DFT results

a dielectric-dependent hybrid+SOC predicts that the β-Al1.5In0.25Ga0.25O3–β-Al0.75In0.5Ga0.75O3 heterointerface, strained to β-Ga2O3 (010) has an electron barrier from the first layer into the second of -1.000 eV, a computed first layer's gap of 6.176 eV and a computed second layer's gap of 4.960 eV.

HSE06+SOC predicts that GaAs0.4375P0.375Sb0.1875/Ge on GaAs(110) (remark: this method failed a lab check: barrier for electrons) has an electron barrier from the first layer into the second of -0.211 eV.

HSE06+SOC predicts that AlAs0.375P0.625/In0.3125Al0.6875As0.125P0.875 on GaP(001) has an electron barrier from the first layer into the second of 0.098 eV, a hole barrier from the first layer into the second of -0.153 eV, a computed first layer's gap of 1.904 eV and a computed second layer's gap of 1.849 eV.

HSE06+SOC predicts that InAs0.0625P0.9375/In0.9375Ga0.0625As on InAs0.5P0.5(001) has an electron barrier from the first layer into the second of -0.435 eV, a hole barrier from the first layer into the second of -0.381 eV, a computed first layer's gap of 1.149 eV and a computed second layer's gap of 0.332 eV.